Calculated properties

| formula | symmetry | theory | result |
|---|---|---|---|
| Pt2GeSi | Pmc21 | DFT (r2SCAN) | plasma energy ħω_p 4.47 eV; √⟨v_F²⟩ 7.37 ×10⁵ m/s; product of resistivity and mean free path 19.4 ×10⁻¹⁶ Ω m²; minimum plasma energy ħω_p 4.01 eV; ħω_p (max) 4.73 eV; figure of merit ρλ along the optimal transport axis 17.7 ×10⁻¹⁶ Ω m² |
| Ba6Ag5Zn | Cmmm | DFT (r2SCAN) | mean Bader charge on barium atoms 1.12 e; mean Bader charge on silver atoms -1.13 e; mean Bader charge on zinc atoms -1.07 e |
| V5SiB2 | I4/mcm | DFT (r2SCAN) | interband ε2 at 3 eV 17; interband ε2 at 5 eV 12 |
| NiPd2Sn4 | R-3m | DFT (r2SCAN) | 5p orbital population per Sn atom (occupied states) 2.5; Sn 5p-band center vs. EF (occupied states) -3.46 eV |
| NiRuIr4 | Pmmm | hybrid DFT (HSE06) | calculated energy band gap 0.00 eV |
| half-Heusler magnesium silver antimonide | - | DFT (r2SCAN) | calculated lowest direct energy gap with spin–orbit effects 0.55 eV |
| LaPt2Zn2 | I4/mmm | DFT (r2SCAN) | DOS(EF) (with SOC) 0.41 per eV per atom; atomisation energy per atom including spin-orbit effects 4.29 eV per atom |
| YNiCu4 | P-6m2 | DFT (r2SCAN) | EFG tensor eigenvalue Vzz for Y 8.44 ×10²¹ V/m²; Y-site field-gradient asymmetry parameter 0.00; EFG tensor eigenvalue Vzz for Ni -0.30 ×10²¹ V/m²; Ni-site field-gradient asymmetry parameter 0.00; Ni quadrupolar coupling constant CQ (absolute value) 1.18 MHz; highest zero-field quadrupole resonance frequency of the Ni nuclei 0.589 MHz |